Computed values

GaAl4P5 (R3m)
functional: PBEsol
orientationally averaged effective hole mass (harmonic average): 0.316 m0
Hill-averaged shear modulus G_H: 46.98 GPa
isotropic Young's modulus in the Voigt–Reuss–Hill (VRH) scheme: 119.3 GPa
elastic tensor component C11: 158.2 GPa
elastic tensor component C12: 55.49 GPa

Mg3ZnS4 (C2/m)
functional: PBEsol
remark: without LO-TO splitting
maximum zone-center phonon frequency (no LO-TO splitting): 337 1/cm

ZrN (P63/mmc), uniaxially strained by +1% along [0001]
functional: PBEsol
lattice constant a: 3.162 Å
c-axis length: 5.705 Å
calculated density: 7.073 g/cm^3
average distance from each atom to its closest neighbor: 2.317 Å
minimum first-shell coordination distance d_min of N: 2.317 Å
d_max from N to its first coordination shell: 2.317 Å
measured: unstrained ZrN (cubic, Fm-3m): density 7.3 g/cm³ (293 K)

CdZnSn2O6 (R3), -2.4% biaxial strain in the (0001) plane
functional: PBE
volume per atom: 12.4 Å3/atom